Computed values

We ran HSE06 on tungsten molybdenum oxide (WMoO$_{6}$) (Amm2, orthorhombic) (+2.25% shear deformation between [010] and [001]) and found that its calculated band gap E$_{g}$ is 2.5 eV.
We ran GW (G₀W₀@PBE) on Al2SeS (P-6m2) and found that its calculated band gap E$_{g}$ is 2.1 eV.